Computed values

## HfGe4SiN8 (space group C2/m)
DFT-PBE results
remark: doubtful: it includes the strain energy of another functional's geometry
ΔH_f: -0.25 eV/atom

## ordered Ge0.2Si0.8C (space group I-4m2)
PET-MAD-S 1.6 (machine-learned potential) results
lowest zone-centre optic mode frequency (negative when imaginary): 186.0 cm⁻¹

## InGa3Al2N6 (space group P3m1)
GW (G0W0 from PBE) results
theoretical electronic band gap: 1.87 eV

## InAlO3 (space group P63/mmc), -1% biaxial strain in the (10-10) plane
PET-OMAD-S (machine-learned potential) results
cell volume per atom: 10.8 Å^3/atom